compound & symmetry & method & result & lab value \\
\hline
LiBeSb & F-43m & r²SCAN & theoretical minimum direct energy gap 2.27 eV & - \\
NiSiS & P2_13, No. 198 & GGA-PBE & theoretical minimum direct energy gap 0.65 eV & - \\
LiZr3I6 & P-1, No. 2 & r²SCAN+D3 & theoretical minimum direct energy gap 0.31 eV & - \\
rock-salt silver chloride & - & r²SCAN & theoretical minimum direct energy gap 3.51 eV & smallest direct gap = 5.15 eV \\
Fe3Cr7O16 & P1, No. 1 & r²SCAN+U & theoretical minimum direct energy gap 0.06 eV & - \\
Ca2MgWO6 & I4/m & HSE & theoretical minimum direct energy gap 4.77 eV; calculated density 5.51 g cm⁻³; energy relative to competing phases 32 meV/atom & - \\
HT-K2LiAlF6 & - & HSE & theoretical minimum direct energy gap 9.92 eV & - \\
Pb2SeCl2 & P-3m1, No. 164 & HSE & theoretical minimum direct energy gap 2.25 eV & - \\
tetragonal CsAuBr3 & - & PBE0 & theoretical minimum direct energy gap 2.22 eV; calculated density 5.09 g cm⁻³ & band gap = 1.6 eV \\
Li4TiO4 (lithium orthotitanate) & Cmcm, No. 63 & HSE & theoretical minimum direct energy gap 6.52 eV & - \\
double perovskite Sr2CoTeO6 & - & HSE & theoretical minimum direct energy gap 3.16 eV & - \\
Cs3BiF6 & P2_1/c, No. 14 & HSE & theoretical minimum direct energy gap 6.37 eV & - \\
RuO(SeO3) & C2/m & HSE & theoretical minimum direct energy gap 2.28 eV & - \\
chalcopyrite CuGaSe2 & I-42d & HSE & theoretical minimum direct energy gap 1.35 eV & band gap = 1.6 eV \\
MgBe2H6 & I-42d, No. 122 & HSE & theoretical minimum direct energy gap 6.79 eV & - \\
Sc3PS3 & Pm-3m, No. 221 & HSE & theoretical minimum direct energy gap 0.48 eV & - \\